We ran r²SCAN on C on O's site next to C on O's site in HfO2 [Pca21] (charge +4, at a 4-fold site of O, C1 symmetry, local vibrational mode: the 3rd highest of 4) (remark: its lab check passed, but had no case like this) and found that its harmonic frequency is 951 cm^-1 and its wavenumber ν̃ in the harmonic approximation with both defect C atoms labelled with C-13 instead of C-12 is 935 cm^-1.
When the gas-phase dissociative electron attachment e⁻ + Co(acac)(C4H6) → Co(C4H6)⁻ + acac (acac: acetylacetonato, ligand: butadiene) is calculated with ωB97M-V//ωB97X-D3(BJ) (remark: not checked against measurements; spin-contaminated; a ground state's spin is unsure), the thermochemical onset at 0 K is 3.87 eV.
We ran r²SCAN on a Si_Y-V_O pair in C-type yttrium(III) oxide (Y site (6 × O, 2.25–2.33 Å), q = -1) and found that its Bader atomic charge at a single Y site (distance to defect centre: 3.6 Å) is 2.13 e, its net Bader charge of one oxygen atom located 3.6 Å from the center of the defect, for the lower-valued of 2 kinds of site there is -1.48 e, its partial charge q from Bader analysis of one O atom 3.6 Å away from the defect center, the higher in signed value of 2 types there is -1.42 e, its Bader atomic charge at a single Y site (distance to defect centre: 3.7 Å) is 2.15 e, its Bader atomic charge at a single O site (distance to defect centre: 3.7 Å) is -1.48 e and its Bader atomic charge at a single Y site (distance to defect centre: 4.1 Å) is 2.20 e.
We ran r²SCAN on P on W's site in amorphous W2C (mean over sites) (remark: not checked against measurements; a learned potential made the glass) and found that its substitutional formation energy referenced to bulk P and bulk W is 0.61 eV.
We ran transition-state theory on ωB97M-V//r²SCAN+rVV10 on the ligand transfer F* + AlCl3 → Cl* + AlFCl2, which hands Cl to a top Al atom (originally bonded to 2 O and 2 F) on amorphous Al2O3 with 7.2 F per nm² (1.11 nm² cell) (remark: r2SCAN+rVV10 missed its lab check on barriers; one patch of a glass that a learned potential made; the barrier may be largely the molecule's release from another site; the products lie above the transition state; the surface is metastable, as it has a lower form) and found that its log10 of the unimolecular rate constant in s⁻¹ at 150 °C, adsorbed state to transition state is 2.2, its log10 of the unimolecular rate constant in s⁻¹ at 250 °C, adsorbed state to transition state is 4.1 and its log10 of the unimolecular rate constant in s⁻¹ at 350 °C, adsorbed state to transition state is 5.4.
When the Si adatom on Pd(111) (Si at 1.7 at./nm², strongest binding site) is calculated with r²SCAN+rVV10 on rescaled rev-vdW-DF2 geometries (remark: the same calculation in rev-vdW-DF2 missed its lab check on pure metals), the Si adsorption energy relative to bulk Si, negative when exothermic is -1.36 eV.
We ran RPBE//rev-vdW-DF2 on the reaction Ir(cod)(Cp)* + O* → Ir(cyclo[CCH2CH2CHCHCH2CH2CH])(Cp)* + OH* on Ir(111) precovered with 7.4 O per nm² (1.61 nm² cell, cod: 1,5-cyclooctadiene) (remark: the barrier may be too high, as the path starts above the reactants' lowest state; the clean surface's cell may differ in width) and found that its ΔΔE_TS (covered − clean, each vs. gas phase) is 0.58 eV.
We ran PBEsol on the band of the antisymmetric Sn-O stretch of O bonded to Mo and three Sn (mixed with the Sn-O stretch of O bonded to Mo and Sn; the lower in wavenumber of 2 such; one mode per cell) at the reacting site after the step MoO2Cl2 → MoO2Cl* + Cl* on clean SnO2(110) (rutile) (slab model with a cell area of 1.3 nm²) (remark: the product may have lower forms) and found that its ⟨d⟩ of the stretching bonds is 2.108 Å.